First-principles data

compound	space group	system	method	remark	result
NH<sub>2</sub>(ads) → NH(ads) + H(ads) on Al/Cu-terminated η2-CuAl(001) in the b < c < a axis setting	-	-	optB88-vdW//rev-vdW-DF2	the same calculation in rev-vdW-DF2 missed its lab check	activation barrier from the adsorbed reactant 1.53 eV
a-SiO<sub>2</sub> with 1.4 free OH/nm²	-	one impact of a neutral 5 eV Cl atom, incident along the normal, aimed at a point 0.1 Å from the highest Si atom, on a line that passes 1.28 Å from O at the top and 1.96 Å from H 0.1 Å above the top, slab at 0 K, at the moment of the greatest force on the projectile	r2SCAN+rVV10 on r2SCAN geometries	not checked against measurements; one trajectory, not a mean; a learned potential made the glass	potential energy (relative to the slab at rest and the projectile far away) 2.39 eV
SiO<sub>2</sub> on the Si<sub>3</sub>N<sub>4</sub> substrate	-	N atom (bonded to 1 N at 1.49 Å, 2 Si at 1.81 to 1.88 Å and 1 Al at 1.97 Å; bonded to the added Al; 2.7 Å into the amorphous Si3N4 from the interface) at a Si dangling bond (backed by three N) with Al in place of the Si (charge +2; 1.4 Å into the amorphous Si3N4 from the interface) in a stack	HSE06 ΔSCF	atoms' shifts narrowly missed their lab check; one small model of the interface; atoms move off their sites	core-level N 1s binding-energy shift (relative to the mean line inside the amorphous Si3N4 without the defect) 3.76 eV
amorphous ternary oxide containing indium and gallium in a mole ratio of 3 to 1	-	In atom (neighbours O at 2.07, 2.09, 2.27 and 2.31 Å; H at 1.80 Å; nearest metal In at 3.09 Å; 1.8 Å from the defect) at interstitial H (charge -1; as H on metal; nearest metals In at 1.8 Å, In at 2.0 Å, Ga at 2.9 Å, In at 3.1 Å and In at 3.3 Å)	HSE06 on r2SCAN geometries	such values missed their lab check, which had only other elements; a learned potential made the glass; usually not the lowest form at this charge	quadrupole coupling C_Q of ¹¹⁵In -284 MHz; field-gradient asymmetry η 0.73
gaseous Co(C2Me2)(CO)2(NO)	-	name: (2-butyne)dicarbonyl(nitrosyl)cobalt	B2GP-PLYP-D3(BJ)//ωB97X-D3(BJ)	not checked against measurements; the double hybrid and the other functionals disagree; an electronic state is unsure	anion vertical detachment energy 2.19 eV
aqueous complexation of [Zr(OH)<sub>2</sub>(H<sub>2</sub>O)<sub>6</sub>]²⁺ by C<sub>10</sub>H<sub>16</sub>N<sub>2</sub>O<sub>8</sub> yielding [Zr(C<sub>10</sub>H<sub>14</sub>N<sub>2</sub>O<sub>8</sub>)(H<sub>2</sub>O)<sub>2</sub>]²⁺ + 6 H<sub>2</sub>O	-	ligand, in any protonation state: ethylenediaminetetraacetate	ωB97M-V/SMD//B3LYP-D4 with 12 explicit outer waters	not checked against measurements, and ωB97M-V/SMD's mean absolute error on binding constants is 2.5 log units; a species often fell apart among outer waters	log10 of the equilibrium constant at 25 °C 14.4; standard Gibbs energy of reaction at 25 °C -82.0 kJ/mol
gaseous NbCl4(NEtMe)	-	name: tetrachloro(ethylmethylamido)niobium	ωB97X-D3(BJ)	-	largest Cl-Nb-N angle 113 degrees
monoclinic ZrO<sub>2</sub>	-	pair made of a F dopant on an O site and a N dopant on an O site, charge -1, spin 1/2, on the O site with 4 Zr at a mean 2.21 Å and the O site with 3 Zr at a mean 2.09 Å, about C1 symmetry, nucleus: Zr with 7 O at 2.08 to 2.26 Å, 3.24 Å from the atom with the most spin	DFT-HSE06	-	net spin on the atom (in its Voronoi cell) 0.178 electrons; net s spin on the atom (in its PAW sphere) 0.014 electrons; net p spin on the atom (in its PAW sphere) 0.001 electrons; net d spin on the atom (in its PAW sphere) 0.124 electrons; net f spin on the atom (in its PAW sphere) 0.001 electrons
4H-SiC	P6<sub>3</sub>mc	pair made of a B dopant on a C site and a Ge dopant on a Si site, 4H polytype, charge +1, spin 1, on the hexagonal site of Si and the quasi-cubic site of C, about C1 symmetry, nucleus: Ge with 3 C at 1.94 to 1.96 Å and 1 B at 2.04 Å, part of the defect, 2.04 Å from the atom with the most spin	r2SCAN on HSE06 geometries	the ground state is unsure	net spin on the atom (in its Voronoi cell) 0.072 electrons
amorphous 1:3:2 indium-gallium-zinc oxide	-	O atom (bonded to 2 Ga and 2 Zn; to 2 Ga and 1 Zn without the defect; 3.88 Å from the defect) at interstitial H (charge -1; as a hydroxyl; nearest metals Zn at 2.4 Å, Zn at 2.4 Å, Zn at 2.4 Å, Ga at 2.6 Å and In at 2.7 Å)	DFT-r2SCAN	not checked against measurements; a learned potential made the glass; metals trap two of the electrons, and in HSE06 such forms are almost never as stable as charge +1; includes a lasting rearrangement of the glass; without the cell's charged background, about 0.2 eV higher per unit of positive charge; with the core hole its sign may differ	initial-state O 1s binding-energy shift (relative to its element's mean in the defect-free film) 0.72 eV; initial-state O 1s binding-energy shift (relative to the same atom without the defect) 0.75 eV
breaking of the Sn–O bond in the SnO<sub>2</sub> model compound Sn(OH)<sub>3</sub>-OSn(OH)<sub>3</sub> by the HO<sub>2</sub>⁻ ion (its O–O bond remaining unbroken) under aqueous conditions	-	microsolvated by 3 extra waters, 1 mol/L etchant, metal binds the entering ligand first	PBE0-D3(BJ)/SMD//B3LYP-D4	this method missed its lab check; no saddle was found, so a constrained structure stands in for it; includes the metal's uptake of water; the metal may hold too few waters; forms with a further bridge, which can be much lower, were left out	Gibbs energy of the third transition state relative to the separated reactants (Sn-O breaks, 25 °C) -86.1 kJ/mol
gaseous HfCl2Br	-	name: bromodichlorohafnium	G0W0@ωB97X-D3(BJ)//ωB97X-D3(BJ)	not checked against measurements	binding energy of occupied level 7 (counted from the highest, with levels of like energy grouped) 13.3 eV; binding energy of occupied level 8 (counted from the highest, with levels of like energy grouped) 14.0 eV; binding energy of occupied level 9 (counted from the highest, with levels of like energy grouped) 23.9 eV; binding energy of occupied level 10 (counted from the highest, with levels of like energy grouped) 24.9 eV
SiH(GeH<sub>3</sub>)<sub>2</sub>–GeH<sub>3</sub> + H<sub>3</sub>O⁺(aq) (Si–Ge acid hydrolysis, SiGe cluster model)	-	3 extra explicit H2O, [etchant] = 1 M, direct route, no adduct	r2SCAN-D4/SMD//B3LYP-D4	this method missed its lab check; probably too high, as the hydronium must stay beside the bond	Gibbs energy of the reactant complex relative to the separated reactants (25 °C) 35.3 kJ/mol; Gibbs energy of the transition state relative to the separated reactants (Si-O forms, Si-Ge breaks and 2 H transfers, 25 °C) 165.8 kJ/mol; Gibbs energy of the product complex relative to the separated reactants (25 °C) 4.3 kJ/mol
an extra W atom in borosilicate glass with four B to 15 Si	-	charge +1, Fermi level at mid-gap, mean over cells' lowest sites	PBEsol on r2SCAN geometries	not checked against measurements; the glass is a bond-switching model	solution energy (against bulk W) 6.04 eV; solution energy (against a free W atom) -3.11 eV
hydroxylated α-Al2O3(0001), with 15.3 bridging OH per nm²	-	band of the O-H stretch of OH bonded to two Al (the higher in wavenumber of 2 such; 2 modes per cell) at the reacting site before the step O-H* + Ru(EtCp)2 → O-Ru(EtCp)* + EtCpH, 1.4 nm² cell	DFT-PBEsol	not checked against measurements; rough, from few k-points	infrared intensity (per cell, summed over both in-plane directions) 9.3 km/mol
wurtzite AlN	P6<sub>3</sub>mc	pair made of a Mg dopant on an Al site and a Si dopant on an Al site, charge +1, spin 1/2, about C1 symmetry, nucleus: N with 3 Al at 1.90 to 1.91 Å and 1 Mg at 2.24 Å, with the most spin	DFT-HSE06	-	principal ¹⁴N hyperfine value (smallest in size) -14.4 MHz; principal ¹⁴N hyperfine value (middle in size) -14.4 MHz; principal ¹⁴N hyperfine value (largest in size) 78.9 MHz; core-polarization part of the isotropic ¹⁴N hyperfine coupling -30.9 MHz
GaN(0001) with 75% of a monolayer of Cl, counted per top Ga atom	-	one impact of a neutral 35 eV Ar atom, incident along the surface normal, impact point 0.1 Å from the centre of the widest gap among the topmost atoms, path 0.89 Å from Ga at 0.1 Å below the top and 0.96 Å from N at 0.7 Å below the top, substrate at 0 K	r2SCAN+rVV10 on r2SCAN geometries	not checked against measurements; a longer run might end differently; one trajectory, not a mean; too near zero to tell its sign	lasting energy change (of the relaxed slab and whatever left it, at rest, over the untouched slab and the free projectile) 0.01 eV
WSe<sub>2</sub>	P6<sub>3</sub>/mmc	2H phase, sheared along [-12-10] on (10-10), remaining stresses zero	rev-vdW-DF2	the same calculation in r2SCAN+rVV10 missed its lab check	ideal shear strength (first peak of the true stress) 9.23 GPa
alpha-Ga2O3	R-3c	Si on O's site	r2SCAN with HSE06 band edges	an unsure finite-size correction; such peaks were too low in GaN	emission peak if radiative (hole capture at charge +5) 1.11 eV
α-AlF3(11-20)	-	reaction Al(Me2amd)3* → Al vacancy + Al(Me2amd)3(g) (Me2amd = N,N'-dimethylacetamidinate) at a top Al atom (originally bonded to 5 F), 1.39 nm² cell	HSE06-D3(BJ)//r2SCAN+rVV10	not checked against measurements; a state may be metastable	desorption energy of the etch product 4.27 eV
tetragonal SrTiO<sub>3</sub>(001), SrO-ended, hydroxylated and restructured, bearing OH bridged between two Sr as well as lattice OH, with 5.0 HCl nm⁻² adsorbed	-	removal of one surface atom as SrCl2(g), in-plane supercell area: 1.21 nm2	RPBE//r2SCAN+rVV10	not checked against measurements; a rebuilt layer, which a real surface needn't reach; an upper bound	removal energy (at the easiest site found, with any ligands taken from the surface) 2.54 eV
rhombohedral LaAlO<sub>3</sub>	R-3c	Re dopant on an Al site	DD-RSH-CAM	-	zero phonon line (electron capture at charge +2) 3.66 eV; relaxation energy (electron capture at charge +2) 1.07 eV; mean phonon energy (electron capture at charge +2) 94 meV; lower bound on the Huang Rhys factor (electron capture at charge +2) 11.3; classical barrier to nonradiative capture (electron capture at charge +2) 1.58 eV; emission peak if radiative (electron capture at charge +2) 2.60 eV
aqueous cleavage of the Si-O bond of Si(CH<sub>2</sub>CH<sub>2</sub>CF<sub>3</sub>)(OH)<sub>2</sub>-OSiH<sub>3</sub> (a cluster model of a low-k film or a silane's monolayer) by acid hydrolysis with H<sub>3</sub>O⁺	-	3 extra explicit H2O, [etchant] = 1 M, associative pathway	PBE0-D3(BJ)/SMD//B3LYP-D4	this method missed its lab check; probably too high, as the hydronium must stay beside the bond	Gibbs energy barrier at 25 °C (largest rise from the reactants or any minimum reached first) 96.3 kJ/mol; log10 of the Eyring rate per bond in s⁻¹ (25 °C, 1 mol/L of etchant) -4.1
amorphous ternary oxide containing indium and zinc in a mole ratio of 1 to 2	-	Zn atom (bonded to 4 O at 1.94 to 2.04 Å), quenched, defect-free, sample ID 6	HSE06 on r2SCAN geometries	such values missed their lab check; a learned potential made the glass; the sign means little, as η is near 1	quadrupole coupling C_Q of ⁶⁷Zn -20.0 MHz
NiSi	Pnma	randomly distributed F_Si substitutional defects, concentration 24% on the silicon sublattice, 12.0 per 100 sites overall, frozen ions, orientationally averaged	LDA + Kubo-Greenwood on PBEsol geometries	the lattice partly rebuilt itself on relaxing; a cell changed shape, which a film might not allow; not fully relaxed	residual resistivity 198 μΩ cm; residual resistivity per defect concentration 17 μΩ cm per % of sites
clean Al(111) + 14.5 Cl/nm²	-	recoil ejection of AlCl from the surface, kick along the outward normal to the group fragment of 1 Al and 1 Cl as a whole with ligands that it shared with its neighbours, which has 8 Al-Al and 1 Cl-Al bonds to the surface and whose Al lies 5.68 Å below the highest atom, 0.83 nm² cell at 0 K, one trajectory after a recoil of 11.31 eV, the departing fragment being the kicked atoms with any ligands that hung on them, less any that have broken away	r2SCAN molecular dynamics	-	rise of the departing fragment (at 8.97 fs) 0.53 Å; rise of the departing fragment (at 18.46 fs) 1.05 Å; rise of the departing fragment (at 28.52 fs) 1.55 Å; rise of the departing fragment (at 41.18 fs) 2.04 Å; rise of the departing fragment (at 59.81 fs) 2.55 Å; rise of the departing fragment (at 83.73 fs) 3.05 Å
gallium-doped ZrO<sub>2</sub>, antipolar orthorhombic phase (Pbca), 12.5% of cation sites doped, 3.12% of oxygen sites vacant as compensation	-	film constrained in plane to the (001) net of the polar phase, biaxially strained by +2%, own lowest-energy orientation, alloy modeled by one Zr<sub>28</sub>Ga<sub>4</sub>O<sub>62</sub> SQS	DFT-PBEsol	not checked against measurements	shortest edge of the pseudocubic cell 4.910 Å; middle edge of the pseudocubic cell 5.137 Å; longest edge of the pseudocubic cell 5.354 Å
amorphous 5:1:3 indium-gallium-zinc oxide	-	O atom (bonded to 3 In and 1 Zn; 3.24 Å from the defect) at an O vacancy (charge +2; the missing O was bonded to 2 In and 2 Zn; nearest metals Zn at 2.4 Å, In at 2.6 Å, Zn at 2.6 Å, In at 2.7 Å and In at 3.3 Å)	DFT-r2SCAN	not checked against measurements; a learned potential made the glass; includes a lasting rearrangement of the glass; without the cell's charged background, about 0.2 eV higher per unit of positive charge; with the core hole its sign may differ	initial-state O 1s binding-energy shift (relative to its element's mean in the defect-free film) 0.06 eV; initial-state O 1s binding-energy shift (relative to the same atom without the defect) 0.05 eV
p(2×2) asymmetric-dimer phase of bare Ge(100)	-	band of the antisymmetric deformation of CH3 bonded to N (mixed with the umbrella of CH3 bonded to N; 16 modes per cell) at the reacting site after the step Hf(NMe2)4 → Hf(NMe2)3* + NMe2*, slab model with a cell area of 1.3 nm²	r2SCAN+rVV10	not checked against measurements; the product may have lower forms	infrared intensity (per cell, field normal to the surface) 22 km/mol
bare Ir(111) surface	-	ordered monolayer of the carboxylic acid C5H10O2 (R-COOH → RCOO* + ½ H2, R = butyl), packing density 4.49 molecules/nm², 2 per supercell	BEEF-vdW on rev-vdW-DF2 geometries	not checked against measurements; a thicker slab probably binds a little more strongly	reaction energy per molecule (from the uncoated surface and the gas, negative if favourable) -0.68 eV
the reaction MoF5* + H* → MoF4* + HF* on Si-terminated Mo5Si3(110)	-	-	optB88-vdW//rev-vdW-DF2	the same calculation in rev-vdW-DF2 missed its lab check; a much lower path may exist	activation barrier from the separately adsorbed reactants 2.34 eV
V_O defect in amorphous In-Zn oxide, In/Zn = 2/1	-	realization no. 3 of the 168-atom cell	r2SCAN + transition-state theory	a learned potential made the glass; not checked against measurements; corrected for the glass's own relaxation; a lower path may be missing	log10 of the diffusivity's Arrhenius prefactor in cm²/s (charge +2, 100 to 400 °C) -1.1